Computed values

Within collision theory for hard spheres 5 Å across, the gas-phase abstraction Si(CH3)4 + F → Si(CH2)(CH3)3 + HF (remark: not checked against measurements; no saddle was found, and the real rate may be far lower) is found to have a log10 of an upper bound on the rate constant in cm³ molecule⁻¹ s⁻¹ (100 °C, high-pressure limit) of -9.3, a log10 of an upper bound on the rate constant in cm³ molecule⁻¹ s⁻¹ (200 °C, high-pressure limit) of -9.2, a log10 of an upper bound on the rate constant in cm³ molecule⁻¹ s⁻¹ (300 °C, high-pressure limit) of -9.2 and a log10 of an upper bound on the rate constant in cm³ molecule⁻¹ s⁻¹ (400 °C, high-pressure limit) of -9.1.
Within collision-limit rate theory on r2SCAN-D4//ωB97X-D3(BJ), the protonolysis reaction ScCl₃(g) + CH₃SH(g) → Sc(CH₃S)Cl₂(g) + HCl(g) (remark: the same calculation in ωB97M-V missed its lab check on rates; no saddle was found, and the real rate may be far lower) is found to have a log10 of an upper bound on the rate constant in cm³ molecule⁻¹ s⁻¹ (100 °C, high-pressure limit) of -19.6, a log10 of an upper bound on the rate constant in cm³ molecule⁻¹ s⁻¹ (200 °C, high-pressure limit) of -17.5, a log10 of an upper bound on the rate constant in cm³ molecule⁻¹ s⁻¹ (300 °C, high-pressure limit) of -16.1 and a log10 of an upper bound on the rate constant in cm³ molecule⁻¹ s⁻¹ (400 °C, high-pressure limit) of -15.2.
the gas-phase ligand exchange NbH3Cl2 + BH3 → NbH4Cl + BH2Cl was studied in collision-limit rate theory on r2SCAN-D4//ωB97X-D3(BJ) (remark: not checked against measurements; no saddle was found, and the real rate may be far lower; the pair may be trapped as a complex), where its log10 of an upper bound on the rate constant in cm³ molecule⁻¹ s⁻¹ (100 °C, high-pressure limit) equals -24.3, its log10 of an upper bound on the rate constant in cm³ molecule⁻¹ s⁻¹ (200 °C, high-pressure limit) equals -20.9, its log10 of an upper bound on the rate constant in cm³ molecule⁻¹ s⁻¹ (300 °C, high-pressure limit) equals -18.6 and its log10 of an upper bound on the rate constant in cm³ molecule⁻¹ s⁻¹ (400 °C, high-pressure limit) equals -17.0.
the protonolysis reaction Nb(NH₂)₃Cl₂(g) + NH₃(g) → Nb(NH₂)₄Cl(g) + HCl(g) was studied in collision-limit rate theory on CCSD(T)//ωB97X-D3(BJ) (remark: the same calculation in ωB97M-V missed its lab check on rates; no saddle was found, and the real rate may be far lower; a second search found a slower path, over a saddle), where its log10 of an upper bound on the rate constant in cm³ molecule⁻¹ s⁻¹ (100 °C, high-pressure limit) equals -18.9, its log10 of an upper bound on the rate constant in cm³ molecule⁻¹ s⁻¹ (200 °C, high-pressure limit) equals -16.9, its log10 of an upper bound on the rate constant in cm³ molecule⁻¹ s⁻¹ (300 °C, high-pressure limit) equals -15.7 and its log10 of an upper bound on the rate constant in cm³ molecule⁻¹ s⁻¹ (400 °C, high-pressure limit) equals -14.7.
Within collision-limit rate theory on PBE0-D3(BJ)//ωB97X-D3(BJ), the homogeneous gas reaction in which Hf(CH₃)I₃ and Al(CH₃)₃ swap ligands to yield Hf(CH₃)₂I₂ and Al(CH₃)₂I (remark: not checked against measurements; no saddle was found, and the real rate may be far lower) is found to have a log10 of an upper bound on the rate constant in cm³ molecule⁻¹ s⁻¹ (100 °C, high-pressure limit) of -11.5, a log10 of an upper bound on the rate constant in cm³ molecule⁻¹ s⁻¹ (200 °C, high-pressure limit) of -10.8, a log10 of an upper bound on the rate constant in cm³ molecule⁻¹ s⁻¹ (300 °C, high-pressure limit) of -10.3 and a log10 of an upper bound on the rate constant in cm³ molecule⁻¹ s⁻¹ (400 °C, high-pressure limit) of -10.0.
Within collision-limit rate theory on r2SCAN-D4//ωB97X-D3(BJ), the protonolysis reaction InCl₃(g) + H₂O₂(g) → In(OOH)Cl₂(g) + HCl(g) (remark: the same calculation in ωB97M-V missed its lab check on rates; no saddle was found, and the real rate may be far lower) is found to have a log10 of an upper bound on the rate constant in cm³ molecule⁻¹ s⁻¹ (100 °C, high-pressure limit) of -19.8, a log10 of an upper bound on the rate constant in cm³ molecule⁻¹ s⁻¹ (200 °C, high-pressure limit) of -17.6, a log10 of an upper bound on the rate constant in cm³ molecule⁻¹ s⁻¹ (300 °C, high-pressure limit) of -16.1 and a log10 of an upper bound on the rate constant in cm³ molecule⁻¹ s⁻¹ (400 °C, high-pressure limit) of -15.1.
Within collision-limit rate theory on r2SCAN-D4//ωB97X-D3(BJ), the gas-phase reaction of NiCl₂ with (CH₃)₂NNH₂ giving Ni(CH₃N(CH₃)NH)Cl and HCl (remark: the same calculation in ωB97M-V missed its lab check on rates; no saddle was found, and the real rate may be far lower; a ground state's spin is unsure; the pair may be trapped as a complex) is found to have a log10 of an upper bound on the rate constant in cm³ molecule⁻¹ s⁻¹ (100 °C, high-pressure limit) of -13.4, a log10 of an upper bound on the rate constant in cm³ molecule⁻¹ s⁻¹ (200 °C, high-pressure limit) of -12.5, a log10 of an upper bound on the rate constant in cm³ molecule⁻¹ s⁻¹ (300 °C, high-pressure limit) of -11.9 and a log10 of an upper bound on the rate constant in cm³ molecule⁻¹ s⁻¹ (400 °C, high-pressure limit) of -11.5.
the homogeneous gas reaction in which NbH₂F₃ and BH₃ swap ligands to yield NbH₃F₂ and BH₂F was studied in collision theory for hard spheres 5 Å across (remark: not checked against measurements; no saddle was found, and the real rate may be far lower; the pair may be trapped as a complex), where its log10 of an upper bound on the rate constant in cm³ molecule⁻¹ s⁻¹ (100 °C, high-pressure limit) equals -9.2, its log10 of an upper bound on the rate constant in cm³ molecule⁻¹ s⁻¹ (200 °C, high-pressure limit) equals -9.2, its log10 of an upper bound on the rate constant in cm³ molecule⁻¹ s⁻¹ (300 °C, high-pressure limit) equals -9.1 and its log10 of an upper bound on the rate constant in cm³ molecule⁻¹ s⁻¹ (400 °C, high-pressure limit) equals -9.1.